DFT results

With PET-OMat-S (machine-learned potential), we obtain for Co1 Ni1 W4 (R-3m) an elastic constant C11 of 298.0 GPa, an elastic constant C12 of 246.9 GPa, an elastic constant C13 of 189.7 GPa, an elastic constant C33 of 261.6 GPa and an elastic constant C44 of 5.69 GPa.

Calculations on Mo5 W1 (P4/mmm) (uniaxial strain ε = -2.4% along [001]) with LDA yield a density of states within about 0.2 eV of the Fermi level of 0.583 states/eV per atom, an energy relative to the unstrained cell of 12.33 meV/atom and a uniaxial stress, positive in tension of -11.01 GPa.

With PET-MAD-S 1.6 (machine-learned potential), we obtain for MgCdSeTe (P3m1) a bulk modulus of 40 GPa.

With PET-OMAD-S (machine-learned potential), we obtain for Ag2 Pb1 Sn1 Te4 (I-4) a formation energy of -0.05 eV/atom.

With optB88-vdW, we obtain for Ir1 O6 Pd1 Sr2 (I4/m) a magnetic moment of 0.17 μB/atom.

With PBE, we obtain for Cs1 I6 Rb1 Sn1 (F-43m) a computed smallest direct gap of 0.195 eV.

With PBE, we obtain for B2 HfRu an elastic constant C44 of 79.65 GPa, a Poisson's ratio (Hill average) of 0.287, a longitudinal speed of sound in a polycrystal of 4.912 km/s, a transverse speed of sound in a polycrystal of 2.685 km/s and an elastic Debye temperature of 346.1 K.

With SCAN, we obtain for K4 P2 Zn1 (R-3m) (+1.5% shear, axes [0001] and [1-100]) an energy relative to the unstrained cell of 0.131 meV/atom and a shear stress of 0.074 GPa.

Calculations on Al1 C2 Cu1 Mn6 (P4/mmm) with PBE yield a density of states within about 0.2 eV of the Fermi level of 0.714 states/eV per atom, a spin polarisation near the Fermi level of -19.75 % and a largest spin moment on one atom of 2.662 μB.

Calculations on La1 Pb2 Ru3 (P6/mmm) with vdW-DF2 yield a magnetic moment of 0.05 μB/atom.

Calculations on a sheet of tungsten(IV) sulfide (strained -2% along both in-plane axes) with PET-MAD-S 1.6 (machine-learned potential) yield an energy relative to the unstrained cell of 14.85 meV/atom and a mean in-plane stress, positive in tension of -4.104 N/m.

Calculations on Mo3 S5 Se3 W1 (Cm) ((100) in-plane biaxial strain of +2.4%) with MACE-MPA-0+D3(BJ) (machine-learned potential) yield an energy relative to the unstrained cell of 17.60 meV/atom and a mean in-plane stress, positive in tension of 5.951 GPa.